Calculated properties

HSE06 hybrid DFT run on GaN/Si₃N₄ heterostructure formed on the polar surfaces of GaN, N atom (bonded to 3 Si at 1.71 to 1.80 Å; 0.0 Å from the defect's centre; 3.2 Å into the amorphous Si3N4 from the interface at the Ga face (0001) of GaN) at an N dangling bond (backed by two Si) (charge -1; 3.2 Å into the amorphous Si3N4 from the interface at the Ga face (0001) of GaN) in a stack (remark: one small model of the interface; the defect has rebonded away from its first site) finished: IAO partial charge on N in the ground state = -1.14 e
HSE06 hybrid DFT run on Al₀.₂₅Ga₀.₇₅N/GaN(0001) with the Al₀.₂₅Ga₀.₇₅N coherently strained to the substrate, N atom (bonded to 4 Ga at 1.98 to 2.15 Å and 1 Al at 2.21 Å; 4.9 Å from the defect's centre; 1.4 Å into the GaN from the interface at the Ga face (0001) of GaN) at an N vacancy (charge +3; 3.5 Å into the Al0.25Ga0.75N from the interface at the Ga face (0001) of GaN) in a stack (remark: one small model of the interface; the alloy is an ordered stand-in) finished: IAO partial charge on N in the ground state = -0.88 e
HSE06 hybrid DFT run on Al₀.₂₅Ga₀.₇₅N/SiO₂ heterostructure formed on the polar surfaces of Al₀.₂₅Ga₀.₇₅N, N atom (bonded to 1 Si at 1.80 Å and 3 Ga at 2.00 to 2.02 Å; 3.3 Å from the defect's centre; 0.5 Å into the Al0.25Ga0.75N from the interface at the N face (000-1) of Al0.25Ga0.75N) at an N dangling bond (backed by two Al and one Ga) with O in place of the N (charge 0; 1.0 Å into the Al0.25Ga0.75N from the interface at the N face (000-1) of Al0.25Ga0.75N) in a stack (remark: one small model of the interface) finished: IAO partial charge on N in the ground state = -0.90 e
HSE06 hybrid DFT run on all-amorphous Al₂O₃-on-InGaZn₄O₇ stack, added N atom (bonded to 2 Ga at 1.90 Å, 1 Al at 1.90 Å and 1 Zn at 2.06 Å; 0.9 Å into the amorphous InGaZn4O7 from the interface) at an O vacancy with added N (charge -1; 0.9 Å into the amorphous InGaZn4O7 from the interface) in a stack (remark: one small model of the interface) finished: IAO partial charge on N in the ground state = -1.09 e
HSE06 hybrid DFT run on Al₀.₂₅Ga₀.₇₅N/Si₃N₄ heterostructure formed on the polar surfaces of Al₀.₂₅Ga₀.₇₅N, N atom (bonded to 3 Si at 1.66 to 1.76 Å; 5.3 Å from the defect's centre; 5.4 Å into the amorphous Si3N4 from the interface at the metal face (0001) of Al0.25Ga0.75N) at an N vacancy (charge 0; spin moment 1 μB; 3.7 Å into the amorphous Si3N4 from the interface at the N face (000-1) of Al0.25Ga0.75N) in a stack (remark: one small model of the interface; the carrier is trapped on other atoms nearby) finished: IAO partial charge on N in the ground state = -1.11 e
HSE06 hybrid DFT run on amorphous SiO2 on amorphous InGaZnO4 (model 2), added N atom (bonded to 1 Ga at 1.91 Å, 2 Zn at 1.93 to 2.02 Å and 1 In at 2.09 Å; 2.2 Å into the amorphous InGaZnO4 from the interface) at an O vacancy with 2 N in place of 2 O beside it (charge 0; 1.3 Å into the amorphous InGaZnO4 from the interface) in a stack (remark: one small model of the interface; includes a wider rearrangement of the stack; atoms move off their sites) finished: IAO partial charge on N in the ground state = -1.26 e
HSE06 hybrid DFT run on SiO2 on the polar faces of GaN, N atom (bonded to 3 Ga at 1.91 Å; 0.0 Å from the defect's centre; 1.1 Å into the GaN from the interface at the N face (000-1) of GaN) at an N dangling bond (backed by three Ga) (charge 0; spin moment 1 μB; 1.1 Å into the GaN from the interface at the N face (000-1) of GaN) in a stack (remark: one small model of the interface) finished: IAO partial charge on N in the ground state = -0.57 e